First-principles data

DFT-HSE06 gives Pca21-phase Hf₀.₅Zr₀.₅O₂ doped with 12.5% Al and 6.25% Ce (cation-site basis) and containing 3.12% compensating O vacancies (O-site basis) (stress-free, one quasi-random Hf13Zr13Al4Ce2O62 cell, single domain, axis 1 the long one and 3 along the polarization as counted from fluorite) (remark: not checked against measurements; the polar phase is strongly distorted) an elastic modulus C11 of 238 GPa, an elastic modulus C22 of 328 GPa, an elastic modulus C33 of 338 GPa, an elastic modulus C23 of 96 GPa, an elastic modulus C13 of 50 GPa and an elastic modulus C12 of 77 GPa.
DFT (LDA) predicts that B-substituted polar orthorhombic HfO₂ with B on 6.25% of cation sites and 1.56% of the O sites vacant to compensate it (stress-free, one quasi-random Hf30B2O63 cell, single domain, axis 1 the long one and 3 along the polarization as counted from fluorite) (remark: not checked against measurements) has an elastic modulus C11 of 378 GPa, an elastic modulus C22 of 380 GPa, an elastic modulus C33 of 388 GPa, an elastic modulus C23 of 134 GPa, an elastic modulus C13 of 131 GPa and an elastic modulus C12 of 147 GPa.
DFT-r2SCAN predicts that orthorhombic Pca2_1 HfO₂ doped with Si on 6.25% of the cation sites, with uncompensated vacancies on 3.12% of the O sites (stress-free, one quasi-random Hf30Si2O62 cell, single domain, axis 1 the long one and 3 along the polarization as counted from fluorite) (remark: not checked against measurements) has an elastic modulus C11 of 342 GPa, an elastic modulus C22 of 389 GPa, an elastic modulus C33 of 377 GPa, an elastic modulus C23 of 134 GPa, an elastic modulus C13 of 100 GPa and an elastic modulus C12 of 138 GPa.
DFT-r2SCAN predicts that wurtzite GaN co-doped with Ca (16.7% of cation sites) and Hf (16.7% of cation sites) ((0001) film at 0% biaxial strain, one quasi-random Ga32Ca8Hf8N48 cell, single domain) (remark: not checked against measurements) has an elastic modulus C11 of 246 GPa, an elastic modulus C12 of 121 GPa, an elastic modulus C13 of 108 GPa, an elastic modulus C33 of 221 GPa and an elastic modulus C44 of 67 GPa.